Simulation summary

Formula & Symmetry & Theory & Result \\
\hline
ordered Sr2.5Ca0.5Ag2In & C2/m & PET-OMat-S (machine-learned potential) & shear modulus (Hill average) 14.90 GPa; Young's modulus (Hill average) 38.21 GPa; Poisson's ratio (Hill average) 0.282; longitudinal speed of sound in a polycrystal 3.096 km/s; transverse speed of sound in a polycrystal 1.706 km/s; elastic Debye temperature 180.6 K \\
Mg3BeSe2Te2 & Pmm2 & GGA-PBEsol & shear modulus (Hill average) 15.99 GPa; Young's modulus (Hill average) 43.04 GPa; Poisson's ratio (Hill average) 0.346; longitudinal speed of sound in a polycrystal 4.207 km/s; transverse speed of sound in a polycrystal 2.041 km/s \\
ordered Mg0.5Hg0.25Zn0.25Se0.25Te0.75 & Cm & PET-OMat-S (machine-learned potential) & shear modulus (Hill average) 14.14 GPa; Young's modulus (Hill average) 37.56 GPa; highest zone-centre vibration of the computed cell 275.6 cm⁻¹; energy of mixing from Mg3ZnSeTe3 and Hg3ZnSeTe3 in the Cm structure 16.82 meV/atom; Poisson's ratio (Hill average) 0.329; longitudinal speed of sound in a polycrystal 3.323 km/s \\
ordered Ta0.5Nb0.5As & Imm2 & PET-OMAD-S (machine-learned potential) & shear modulus (Hill average) 82.54 GPa; Young's modulus (Hill average) 212.4 GPa; Poisson's ratio (Hill average) 0.287; longitudinal speed of sound in a polycrystal 5.189 km/s; transverse speed of sound in a polycrystal 2.836 km/s; elastic Debye temperature 365.2 K \\
InLaSe2 & R-3m & PET-OMat-S (machine-learned potential) & shear modulus (Hill average) 17.88 GPa; Young's modulus (Hill average) 45.53 GPa; elastic constant C11 59.13 GPa; elastic constant C12 18.55 GPa; elastic constant C13 23.43 GPa; elastic constant C33 51.82 GPa \\
CsKGeCl6 & F-43m & MACE-MPA-0 (machine-learned potential) & shear modulus (Hill average) 5.56 GPa; Young's modulus (Hill average) 13.85 GPa; highest zone-centre vibration of the computed cell 296.6 cm⁻¹; Poisson's ratio (Hill average) 0.246; longitudinal speed of sound in a polycrystal 2.458 km/s; transverse speed of sound in a polycrystal 1.427 km/s \\
ZnAuCuGeTe4 & I-4 & PET-MAD-S 1.6 (machine-learned potential) & shear modulus (Hill average) 18.50 GPa; Young's modulus (Hill average) 49.69 GPa; elastic constant C11 67.11 GPa; elastic constant C12 45.43 GPa; elastic constant C13 45.39 GPa; elastic constant C33 68.59 GPa \\
NiTiSi2 & P4/nmm & PET-OMAD-S (machine-learned potential) & shear modulus (Hill average) 90.61 GPa; Young's modulus (Hill average) 223.2 GPa; elastic constant C11 237.8 GPa; elastic constant C12 113.0 GPa; elastic constant C13 87.01 GPa; elastic constant C33 205.8 GPa \\
half-Heusler SnAlLi & - & PET-MAD-S 1.6 (machine-learned potential) & shear modulus (Hill average) 38.56 GPa; Young's modulus (Hill average) 92.09 GPa; elastic constant C11 88.51 GPa; elastic constant C12 31.02 GPa; elastic constant C44 46.94 GPa; Poisson's ratio (Hill average) 0.194 \\
Zr3Ti2NbN6 & C2/m & SevenNet-0 (machine-learned potential) & shear modulus (Hill average) 101.5 GPa; Young's modulus (Hill average) 271.1 GPa; highest zone-centre vibration of the computed cell 502.8 cm⁻¹; energy of mixing from ZrNbN2 and ZrTiN2 in the P4/mmm structure -14.44 meV/atom; Poisson's ratio (Hill average) 0.336; longitudinal speed of sound in a polycrystal 7.843 km/s \\
NaCuS & P63/mmc & PET-OMAD-S (machine-learned potential) & shear modulus (Hill average) 24.33 GPa; Young's modulus (Hill average) 62.40 GPa; elastic constant C11 137.9 GPa; elastic constant C12 67.49 GPa; elastic constant C13 20.59 GPa; elastic constant C33 40.10 GPa \\
CaKP & P4/nmm & GGA-PBEsol & shear modulus (Hill average) 21.97 GPa; Young's modulus (Hill average) 54.20 GPa; elastic constant C11 67.03 GPa; elastic constant C12 8.95 GPa; elastic constant C13 16.14 GPa \\